We ran rev-vdW-DF2 on monoclinic ClISn (space group P2₁/m, No. 11) and found that its volume is 31.9 Å³/atom.

When hexagonal Sb₃SeZr₅ (space group P6₃/mcm, No. 193) is calculated with r2SCAN, the volume is 21.5 Å³/atom.

We ran r2SCAN on SrCuPF (space group P4/nmm) and found that its spin polarisation of the current, negative for the minority spin is 0.0 %, its lowest plasma frequency of any direction is 0.29 eV, its highest plasma frequency of any direction is 4.36 eV, its resistivity times mean free path is 20.0 10⁻¹⁶ Ω m², its resistivity times mean free path, along the best axis is 13.4 10⁻¹⁶ Ω m² and its root-mean-square Fermi velocity is 5.09 10⁵ m/s.

We ran r2SCAN+rVV10 on tetragonal Cl₃CsLi₂ (space group I4/mmm, No. 139) and found that its energy of formation is -2.19 eV/atom.